Calculated properties

Within r2SCAN+rVV10, Nb$_{5}$N$_{6}$(0001) (P6$_{3}$/mcm) on a TiO$_{2}$(101) (P4$_{2}$/mnm) substrate is found to have a shortest distance across the interface of 2.09 Å and an interface dipole of -1.18 eV.